{"compound": "Ca2FeTl2O6", "space_group": "Cmce", "method": "PBE+U", "volume [Å³/atom]": 14.5}
{"compound": "HfZrNbS6", "space_group": "P3m1", "system": "-2.4% biaxial strain in the (0001) plane", "method": "PBE+D3(BJ)", "volume [Å³/atom]": 19.6}
{"compound": "SnSi4", "space_group": "R3m", "method": "DFT-r2SCAN", "volume [Å³/atom]": 22.8}
{"compound": "Ge3Si", "space_group": "P-3m1", "method": "GFN1-xTB (tight binding)", "volume [Å³/atom]": 23.7}